Ta2CrB2 in P4/mbm, r2SCAN-relaxed structure by r2SCAN + Boltzmann transport with a constant relaxation time (remark: this method missed its lab check on Hall coefficients for a constant mean free path; a component's sign depends on the scattering that is assumed) → ordinary low-field Hall coefficient R_H for B ∥ a at 295 K (negative for electrons) -12.5 ×10⁻¹⁰ m³/C, ordinary part of the weak-field Hall coefficient at 295 K for H//c (R_H < 0 if electron-like) -25.8 ×10⁻¹⁰ m³/C, ordinary ⟨R_H⟩ (295 K, B → 0, orientation average) -16.9 ×10⁻¹⁰ m³/C
Lu2Pd2Pb in P4/mbm, r2SCAN-relaxed structure by PBEsol + Boltzmann transport with a constant relaxation time (remark: the same calculation in r2SCAN missed its lab check on Hall coefficients for a constant mean free path) → ordinary low-field Hall coefficient R_H for B ∥ a at 295 K (negative for electrons) 1.42 ×10⁻¹⁰ m³/C, ordinary part of the weak-field Hall coefficient at 295 K for H//c (R_H < 0 if electron-like) 0.052 ×10⁻¹⁰ m³/C, ordinary ⟨R_H⟩ (295 K, B → 0, orientation average) 0.962 ×10⁻¹⁰ m³/C
LaMg4Cu in P-62m, r2SCAN structure by r2SCAN + Boltzmann transport with a constant relaxation time (remark: this method missed its lab check on Hall coefficients for a constant mean free path; so anisotropic that a polycrystal's value can lie far from the mean) → ordinary low-field Hall coefficient R_H for B ∥ a at 295 K (negative for electrons) 2.74 ×10⁻¹⁰ m³/C, ordinary part of the weak-field Hall coefficient at 295 K for H//c (R_H < 0 if electron-like) 12.5 ×10⁻¹⁰ m³/C, ordinary ⟨R_H⟩ (295 K, B → 0, orientation average) 5.99 ×10⁻¹⁰ m³/C
B2 LuRh, r2SCAN-relaxed structure by HSE06 + Boltzmann transport with a constant mean free path (remark: the same calculation in r2SCAN missed its lab check; the mean Hall coefficient's sign depends on the scattering that is assumed) → low-field ordinary Hall constant at 295 K (positive if hole-like) 0.521 ×10⁻¹⁰ m³/C
monoclinic CoSb2 in P21/c, r2SCAN structure, axes b < a < c by r2SCAN + SOC + Boltzmann transport with a constant relaxation time (remark: the same calculation in r2SCAN missed its lab check on Hall coefficients for a constant mean free path; its Fermi surface is small, so slight doping could change this greatly; a component's sign depends on the scattering that is assumed) → ordinary ⟨R_H⟩ (295 K, B → 0, orientation average) 173 ×10⁻¹⁰ m³/C
Sr2Cu6P5 in I4/mmm, r2SCAN-relaxed structure by PBEsol + Boltzmann transport with a constant mean free path (remark: the same calculation in r2SCAN missed its lab check) → ordinary low-field Hall coefficient R_H for B ∥ a at 295 K (negative for electrons) 11.4 ×10⁻¹⁰ m³/C, ordinary part of the weak-field Hall coefficient at 295 K for H//c (R_H < 0 if electron-like) 0.662 ×10⁻¹⁰ m³/C, ordinary ⟨R_H⟩ (295 K, B → 0, orientation average) 7.82 ×10⁻¹⁰ m³/C
BaNi2Ge2 in I4/mmm, r2SCAN-relaxed structure by PBEsol + Boltzmann transport with a constant relaxation time (remark: the same calculation in r2SCAN missed its lab check on Hall coefficients for a constant mean free path; so anisotropic that a polycrystal's value can lie far from the mean) → ordinary low-field Hall coefficient R_H for B ∥ a at 295 K (negative for electrons) 1.57 ×10⁻¹⁰ m³/C, ordinary part of the weak-field Hall coefficient at 295 K for H//c (R_H < 0 if electron-like) 0.810 ×10⁻¹⁰ m³/C, ordinary ⟨R_H⟩ (295 K, B → 0, orientation average) 1.32 ×10⁻¹⁰ m³/C
Y3Pt2Ga9 in Immm, r2SCAN-optimized geometry with lattice parameters a < b < c by PBEsol + Boltzmann transport with a constant relaxation time (remark: the same calculation in r2SCAN missed its lab check on Hall coefficients for a constant mean free path; a component's sign depends on the scattering that is assumed; so anisotropic that a polycrystal's value can lie far from the mean) → ordinary low-field Hall coefficient R_H for B ∥ a at 295 K (negative for electrons) 1.23 ×10⁻¹⁰ m³/C, ordinary R_H (B ∥ b, B → 0, 295 K) 1.67 ×10⁻¹⁰ m³/C, ordinary part of the weak-field Hall coefficient at 295 K for H//c (R_H < 0 if electron-like) 1.13 ×10⁻¹⁰ m³/C, ordinary ⟨R_H⟩ (295 K, B → 0, orientation average) 1.34 ×10⁻¹⁰ m³/C